crystal  symmetry  system  theory  remark  result
a-SiO2 functionalized with OH at 4.1 groups/nm²  -  C atom (bonded to 3 H and O; one of 4 alike) of intact adsorbed Hf(OMe)4, surface coverage 0.69 nm⁻²  HSE06 ΔSCF on r2SCAN+rVV10 geometries  its lab check passed, but had no case like this; one small patch, and a learned potential made the glass; the surface is metastable, as it has a lower form  BE(C 1s) relative to E_vac of the surface prior to adsorption (single-line experimental calibration) 291.70 eV
Mo2N  I41/amd  free-standing 0.75 nm thick (101) film, 12 atomic layers, both faces Mo-terminated and cut 0.94 Å above the next Mo/N layer, 300 K, current along [1-1-1]  PBEsol + non-self-consistent spin-orbit coupling on rescaled r2SCAN geometries  not checked against measurements  width-normalised Sharvin conductance GSh/W 5.31 G₀/nm; ballistic conductance normalised to cross-sectional area 0.552 ×10¹⁵ S/m²; ballistic conductance per unit area relative to bulk 0.608; electrical conductivity normalized to the bulk value for the same constant relaxation time 0.360
bare (10-10) face of hexagonal wurtzite ZnO  -  reaction Zn* + WF6(g) → [1 W in Zn's place, with 4 F adsorbed]* + ZnF2(g) at a top Zn atom (originally bonded to 3 O), 1.34 nm² slab cell  ωB97M-V//r2SCAN+rVV10  not checked against measurements  ΔE of the conversion reaction -1.04 eV
ionization equilibrium [Co(NO3)(H2O)5]⁺ ⇌ H⁺ + [Co(NO3)(OH)(H2O)4] in aqueous media  -  ligand, in any protonation state: nitrate  ωB97M-V/SMD//B3LYP-D4 with 12 explicit outer waters  this method missed its lab check; the method's mean absolute error on like measurements is 1.6 log units  dissociation constant (pKa, 25 °C) 7.8; standard-state reaction Gibbs free energy (25 °C) 44.7 kJ/mol
interstitial O2 molecule in amorphous In-Ga-Zn oxide (In:Ga:Zn = 10:1:1)  -  void-adjacent site, q = 0 geometry: triplet O2, d(O–In) = 2.64 Å, no metal bond on the second O  HISS  a learned potential made the glass; not checked against measurements, and a related check on crystals missed; one site in one model  Ec − ε(-1/0) 1.09 eV
SiH2CH3_ads on ruthenium (0001)  -  -  rev-vdW-DF2  a bond is so stretched that an adsorbate may be little more than its pieces  shortest Si–Ru bond length between adsorbate and surface 2.36 angstrom; shortest H–Ru bond length between adsorbate and surface 1.67 angstrom; C–H bond distance in the adsorbate 1.10 angstrom; C–Si bond distance in the adsorbate 1.87 angstrom
indium zinc oxide (amorphous, 1 In per 1 Zn)  -  Zn atom (bonded to 4 O at 1.98 to 2.16 Å), sample 3, generated by quenching, no defect introduced  LAK on r2SCAN geometries  such values missed their lab check; a learned potential made the glass  ⁶⁷Zn C_Q 13.7 MHz
hydrogen-terminated Si(001)-2×1 surface with one antimony atom just beneath the reaction site  -  reaction H* + H* → H2(g) (recombinative desorption) at neighbouring atoms of two dimers in one row (Si-H and Si-H), in-plane supercell area 2.36 nm²  transition-state theory on RPBE//r2SCAN+rVV10  r2SCAN+rVV10 missed its lab check on barriers; its electronic state is in doubt  lg(k/s⁻¹) at 400 °C 3.3; lg(k/s⁻¹) at 600 °C 5.6; lg(k/s⁻¹) at 800 °C 7.0; lg(k/s⁻¹) at 1000 °C 8.0
gas-phase DEA channel InH2(NH2) + e⁻ → InH2 + NH2⁻  -  -  ωB97M-V//ωB97X-D3(BJ)  not checked against measurements  thermodynamic threshold (T = 0 K) 2.63 eV
Al/Sc-terminated Al3Sc(111) with one Sc atom 4.9 Å below the surface replaced by Ni  -  -  r2SCAN+rVV10 on rescaled rev-vdW-DF2 geometries  the same calculation in rev-vdW-DF2 missed its lab check on pure metals  E_f(Ni_Sc) referenced to solid Sc and FM bulk Ni 2.20 eV
GaF3(01-12) with an extra GaF3 formula unit  -  reaction GaCl3* → GaCl3(g) at the added Ga atom (originally bonded to 6 F), 2.01 nm² slab cell  r2SCAN+rVV10  not checked against measurements  energy required for desorption of the etch product 2.31 eV
aqueous complexation reaction [Ga(H2O)6]³⁺ + Br⁻ = [GaBr(H2O)5]²⁺ + H2O  -  -  LC-ωPBE-D3(BJ)/SMD//B3LYP-D4 with no outer waters  the same calculation in ωB97M-V/SMD missed its lab check; the method's mean absolute error on like measurements is 8.8 log units  log K for binding at 25 °C 8.9
W on Mo's site beside a vacancy of S in free-standing monolayer 2H-MoS2  -  -  HSE06  not checked against measurements  formation energy when neutral (from bcc W, bcc Mo and α-S) 3.08 eV
otherwise clean Si(001)-2×1, with one As atom in the nearest like top site that isn't bonded to the site  -  reaction H* + H* → H2(g) (recombinative desorption) at neighbouring atoms of two dimers in one row (Si-H and Si-H), 2.36 nm² cell  RPBE//r2SCAN+rVV10  r2SCAN+rVV10 missed its lab check on barriers; a bare dimer is flat rather than buckled in some state  Ea 2.08 eV; backward barrier from the adsorbed products 0.15 eV
diamond cubic elemental silicon  -  Fe on a lattice site (FeSi), charge 0, spin 2, about Cs symmetry, nucleus: Si with 3 Si at 2.34 to 2.35 Å and 1 Fe at 2.39 Å, 2.39 Å from the atom with the most spin  PBEsol on HSE06 geometries  not a gapped ground state in this method; the isotropic part lacks core polarization  isotropic hyperfine interaction with the ²⁹Si nucleus -6.04 MHz; ²⁹Si anisotropic hyperfine parameter b (with A∥ = a + 2b) -3.98 MHz
monoclinic hafnium(IV) oxide  -  Cd at the Hf position (CdHf), μ_tot(q = 0) = 0 μB, μ_tot(q = -1) = 1 μB  r²SCAN  one charge is never the lowest (negative U); from an extrapolated curve; such values missed their lab check  E(q = 0, Req of q = -1) − E(q = 0, Req of q = 0) 1.56 eV